{"compound": "tetragonal Li2Zr2CoIrSn2", "space_group": "P-4m2, No. 115", "method": "r²SCAN + SOC", "r2SCAN band gap with spin-orbit coupling [eV]": 1.02}
{"compound": "Ra2CdO2Cl2", "space_group": "C2/m", "method": "r²SCAN+rVV10 shifted to the HSE06 gap", "index of refraction at 589 nm for light polarized 16° from the c-axis": 1.87, "b-axis refractive index at 589 nm": 1.88, "RI at 589 nm (vibration direction 15° from a)": 1.89}
{"compound": "mückeite (BiCuNiS3)", "experimental value": "density = 6.07 g/cm³ (mückeite)", "method": "r2SCAN", "G-modulus [GPa]": 24.9, "Young modulus [GPa]": 65.9, "Poisson coefficient": 0.32, "density [g/cm³]": 6.19, "bulk modulus B [GPa]": 60.1, "universal anisotropy factor AU": 0.71}
{"compound": "MgNi2PdN", "space_group": "P4/mmm", "method": "r2SCAN", "unscreened Drude plasma energy [eV]": 3.74, "minimum unscreened ħω_p over polarizations [eV]": 2.78, "energy of the lowest-lying plasmon [eV]": 16.20, "plasmonic figure of merit −ε′/ε″ at 633 nm": 0.10, "solar absorptance αs (opaque) [%]": 48, "VLT (10 nm film) [%]": 33}